decomposition of surface-bound CF3C(O)O to surface-bound CF2C(O)O and F on Ir(111) with 5.8 coadsorbed O atoms per nm², supercell area of 1.03 nm² | rev-vdW-DF2 (remark: this method missed its lab check on clean surfaces' barriers) | reaction barrier measured from the adsorbed reactant 2.16 eV | reverse barrier referenced to the products adsorbed separately 1.52 eV | ΔΔE_TS (covered − clean, each vs. gas phase) 0.77 eV
amorphous In-Zn oxide (In:Zn = 1:5), O atom (bonded to 4 Zn; 3.38 Å from the defect) at interstitial H (charge -1; as a hydroxyl; nearest metals Zn at 2.2 Å, Zn at 2.3 Å, Zn at 2.4 Å, Zn at 2.4 Å and Zn at 2.5 Å) | LAK on r²SCAN geometries (remark: such values missed their lab check; a learned potential made the glass; metals trap two of the electrons, and in HSE06 such forms are almost never as stable as charge +1; includes a lasting rearrangement of the glass) | ¹⁷O quadrupolar coupling constant C_Q -2.40 MHz
polar o-Hf0.75Zr0.25O2 with 6.25% of the cations replaced by Al and 1.56% of the O sites left vacant as compensation, cell and ions relaxed to zero stress, single Hf23Zr7Al2O63 SQS cell | DFT-PBEsol | direction-averaged clamped-strain static permittivity 25.2 | static dielectric tensor component ε11 at fixed strain, with 1 along the long axis a 20.9 | static dielectric constant along b at fixed strain 25.7 | static dielectric tensor component ε33 at fixed strain, with 3 along the polar axis c 28.8
restructured a-Si3N4 with NH2 and NH, one impact of a neutral 25 eV He atom, incidence along the normal, b = 0.60 Å to H at height 0.7 Å above the top and b = 0.66 Å to N at the top, aimed 0.1 Å from the highest Si atom, slab at 0 K, depths referenced to the host's highest atom, positive below, negative above | r²SCAN molecular dynamics (remark: one trajectory, not a mean; a learned potential made the glass) | net potential-energy increase ΔEp after 10.8 fs 6.12 eV | net potential-energy increase ΔEp after 13.3 fs 3.66 eV | net potential-energy increase ΔEp after 23.3 fs 3.22 eV | net potential-energy increase ΔEp after 32.9 fs 5.06 eV | net potential-energy increase ΔEp after 44.9 fs 6.41 eV | net potential-energy increase ΔEp after 54.5 fs 4.91 eV
Sr/Mo co-doped tetragonal HfO2 (P42/nmc) with 3.12% Sr and 3.12% Mo on the cation sites, cell and ions relaxed to zero stress, single Hf30SrMoO64 SQS cell | r²SCAN+rVV10 (remark: the tetragonal cell is distorted, and is tetragonal only on average) | density (ρ) 10.172 g/cm³
TaCl5 adsorbed on Al-terminated Al3Ta(110) precovered with 4.3 I per nm², 1.4 nm² cell | rev-vdW-DF2 (remark: this method missed its lab check on clean surfaces; it binds differently on the clean surface) | adsorption energy relative to that on the clean surface (positive = destabilized) 1.55 eV
initial intermediate of water attack on the Si-Ge bond in Si(OH)2F-GeH3, a cluster model for SiGe, in aqueous solution, 3 further explicit waters, in pure water, associative path; at this point: adduct | ωB97M-V/SMD//B3LYP-D4 | Si–Ge(leaving group) Wiberg bond index 0.85 | net atomic charge of the silicon centre from intrinsic atomic orbitals 1.60 e | leaving-germanium IAO charge 0.10 e
hydroxylated monoclinic HfO2(-111), with 2.3 terminal OH and 2.3 bridging OH per nm², band of the bend of CH bonded to two C and Hf (mixed with the C-C stretch of CH bonded to two C and Hf; the 3rd highest in wavenumber of 6 such; 4 modes per cell) at the reacting site after the step O-H* + HfCp2Cl2 → O-Hf(C5H5)2Cl* + HCl, 1.3 nm² cell | rev-vdW-DF2 (remark: such values missed their lab check in r2SCAN+rVV10; the product may have lower forms) | harmonic vibrational frequency (intensity-weighted average) 1063 cm⁻¹
B on Si's site near the interface of SiO2 on Si(001) (model 2), 2.8 Å into the Si from interface 1 | HISS (remark: one site in one model; shallow levels aren't counted; includes a wider rearrangement of the stack) | equilibrium charge state for any Fermi level position in the Si gap -1 e
the aqueous oxidation of the Si-Si bond of Si(SiH3)F2-SiH3 (a cluster model of silicon) by HO2⁻, 2 further explicit waters, etchant at 1 mol/L, multistep oxidation | LC-ωPBE-D3(BJ)/SMD//B3LYP-D4 (remark: this method missed its lab check; in ωB97M-V/SMD it lies below a neighboring minimum, so is no barrier from that side) | Gibbs free energy change at 25 °C from the separated reactants to transition state 1 (Si-O bond-forming step) 28.3 kJ/mol
amorphous In-Ga-Zn oxide (In:Ga:Zn = 2:1:1), O atom (bonded to 1 In, 1 Ga and 1 Zn; to 1 In, 2 Ga and 1 Zn without the defect; 2.32 Å from the defect) at an O vacancy with one H 2.2 Å away (charge -1; as H on metal; the missing O was bonded to 1 In and 2 Ga; the metals nearest to the vacant site are Ga at 1.0 Å, Ga at 1.8 Å, In at 2.7 Å, In at 3.0 Å and Zn at 3.4 Å) | DFT-r2SCAN (remark: such values missed their lab check; a learned potential made the glass; metals trap two of the electrons, and in HSE06 such forms are almost never as stable as charge +1) | ¹⁷O quadrupolar coupling constant C_Q 3.34 MHz | quadrupole asymmetry parameter η 0.20
gas-phase dissociative electron attachment e⁻ + YCl2(NEt2) → YCl2 + NEt2⁻ | ωB97M-V//ωB97X-D3(BJ) (remark: not checked against measurements) | 0 K thermochemical threshold energy 3.18 eV
first transition state (TS1) along the pathway by which HF breaks the Mo–O bond of MoO2(OH)-OMoO2OH (a cluster representing MoO3) in water, 2 further explicit waters, etchant at 1 mol/L, a path on which the metal first binds the new group; at this point: Mo-F forms and H transfer | B3LYP-D4/C-PCM | interatomic distance r(Mo-O) for the bond to the departing group 1.870 angstrom | imaginary frequency magnitude 56 cm⁻¹ | Mo-F distance (forming bond) 2.760 angstrom | angle between the incoming and leaving groups at the reaction center 77 °
short-circuited TiN(111)/Al0.67Sc0.33N(0001)/TiN(111) capacitor with a wurtzite film and Ti-terminated electrodes, 8 cation planes thick, ordered alloy with zigzag chains of the rarer cation, rock-salt TiN strained to fit the film, abrupt single-domain model, with Sc in place of all the outermost cations at its top interface, polarized away from the top interface | HSE06 band edges on the r²SCAN+rVV10 line-up (remark: this method missed its lab check; the electrode is strained by up to 5.6%; carriers spilled into the film in r2SCAN+rVV10, so barriers and fields reflect a pinned band edge, not the interface) | Φn (P pointing away from the interface) -0.30 eV | electron injection barrier at the electrode to which the polarization points 2.21 eV | hole injection barrier at the electrode from which the polarization points away 4.76 eV | hole SBH at the interface on the head side of the polarization vector 2.25 eV
an interstitial O2 molecule in amorphous In-Zn oxide (In:Zn = 1:1), at a site beside a void where it rests at charge 0 as a triplet O2 molecule, with O bonded to In at 2.58 Å, and O bonded to Zn at 2.19 Å, Fermi level at the conduction band minimum, against O2 gas | DFT-HSE06 (remark: a learned potential made the glass; not checked against measurements, and a related check on crystals missed; without dispersion; one site in one model; includes a lasting rearrangement of the glass) | formation energy in charge state -1 1.06 eV
one helium atom on suspended defect-free monolayer 1H-MoSe2, activated complex for permeation | HSE06-D3(BJ) on r²SCAN+rVV10 geometries | maximum magnitude of an atomic moment opposed to the main moment, PAW-sphere integrated 0.75 μ_B | m_max in the PAW sphere 0.75 μ_B | theoretical Eg at Γ (81-atom periodic sheet) 1.42 eV
In vacancy near the heterointerface of In0.5Ga0.5As grown pseudomorphically on InP(001), 6.7 Å deep in InP, measured from interface 1, 4-fold coordinated by P | HISS (remark: one site in one model; a metastable level in HSE06; the defect moves or rebonds away from this site; not converged with the cell's size; the same calculation in HSE06 missed its lab check) | -1/-2 CTL relative to the In0.5Ga0.5As VBM 0.19 eV
α-aluminum oxide, substitutional Pt on the Al site, charge -2, spin 1/2, about C1 symmetry, nucleus: Pt with 3 O at 2.01 to 2.12 Å, part of the defect and with the most spin | DD-PBE0 on HSE06 geometries (remark: this charge is never the stable one) | net unpaired spin inside the atomic Voronoi polyhedron 0.740 electrons
amorphous In-Ga oxide (In:Ga = 1:2), Ga atom (bonded to 4 O; 3.79 Å from the defect) at interstitial H (charge -1; as H on metal; nearest metals In at 1.8 Å, Ga at 2.3 Å, Ga at 2.5 Å, In at 3.0 Å and In at 3.1 Å) | DFT-r2SCAN (remark: not checked against measurements; a learned potential made the glass; usually not the lowest form at this charge; without the cell's charged background, about 0.2 eV higher per unit of positive charge; with the core hole its sign may differ) | ΔEB(Ga 1s, initial state) with respect to the pristine-film Ga average 0.37 eV | Ga 1s BE shift (initial state only, same atom, defective minus pristine) -0.03 eV
N2O* → NO* + N* on Ru(0001) precovered with 9.8 CO/nm², supercell area of 1.02 nm² | optB88-vdW//rev-vdW-DF2 (remark: the same calculation in rev-vdW-DF2 missed its lab check on clean surfaces' barriers; the barrier may be too high, as the path starts above the reactants' lowest state) | reaction barrier measured from the adsorbed reactant 0.33 eV | reverse barrier referenced to the products adsorbed separately 2.01 eV | transition-state level on the energy profile, with the gas-phase reactant as zero -0.52 eV | ΔΔE_TS (covered − clean, each vs. gas phase) 0.63 eV
pristine amorphous InGaZnO4, band of the symmetric C-H stretch of CH3 bonded to Al (one mode per cell) at the reacting site after the step AlMe2* → AlMe* + Me* (earlier: AlMe3 monomer dissociates at its bond to Me), 1.2 nm² surface cell | r²SCAN+rVV10 (remark: one small patch, and a learned potential made the glass; the product may have lower forms) | mean length of the bonds involved in the stretch 1.096 angstrom | Cartesian interatomic force constant along the bond 29.7 eV/Å²
m-zirconium dioxide, defect pair of substitutional C on the O site and substitutional Sr on the Zr site, charge +1, spin 1/2, on the O site with 3 Zr at a mean 2.09 Å, about C1 symmetry, nucleus: C with 2 O at 1.35 to 1.44 Å, 3 Zr at 2.43 to 2.77 Å and 1 Sr at 2.54 Å, part of the defect and with the most spin | DD-PBE0 on HSE06 geometries (remark: this charge is never the stable one) | ¹³C isotropic hyperfine parameter a_iso 97.8 MHz | dipolar part of the ¹³C hyperfine interaction, (A∥ − A_iso)/2 57.7 MHz | net unpaired spin inside the atomic Voronoi polyhedron 0.552 electrons
4H-SiC (space group P63mc), vacancy of C next to interstitial H, on the quasi-cubic site of C, net spin 1 μB at charge 0 and 0 μB at charge -1 | HISS (remark: such values missed their lab check) | vertical PL energy, conduction band electron captured by the defect at q = 0 0.17 eV | vertical absorption energy for exciting an electron from the defect at charge -1 to the conduction band 1.36 eV | vertical PL energy, valence band hole captured by the defect at q = -1 2.32 eV | vertical optical transition energy for hole ionization at q = 0 3.51 eV
Fe_Ga with added H near the a-SiO2/a-InGaZnO4 interface, distance from interface 1 into the amorphous InGaZnO4: 2.6 Å | DFT-HSE06 (remark: one site in one model; includes a wider rearrangement of the stack; not checked against measurements) | hydrogen binding energy (positive when bound, relative to the free atom) for a charge-conserving reaction at q = +2 5.09 eV | hydrogen binding energy (positive when bound, relative to the free atom) for EF at the top of the valence band of amorphous InGaZnO4 5.63 eV